Simulation summary

Ru2O5 (space group C2/m) by PBEsol+DMFT => highest long-lived on-site d-electron moment in the paramagnetic (PM) phase 0.180 μB, largest instantaneous d-shell magnetic moment 1.669 μB, quasiparticle mass enhancement 1/Z 1.212